Q: What does DFT (r2SCAN) give for BaSrGa4 (space group F-43m)?
A: The electron-phonon coupling parameter is 1.155 and the electron MFP at 300 K is 3.043 nm.

Q: What does DFT (PBEsol) give for PbHg2MgTe2S2 (space group C2, no. 5)?
A: The atomic volume is 30.4 Å3/atom.

Q: What does DFT (PBEsol) give for the calcium zirconium selenide Ca6ZrSe8 (space group Fm-3m, no. 225) (-2.4% (111) biaxial strain)?
A: The computed VBM–CBM gap is 1.35 eV.

Q: What does r2SCAN+SOC give for TlCdBiCl6 (space group P312)?
A: The atomic volume is 32.2 Å3/atom.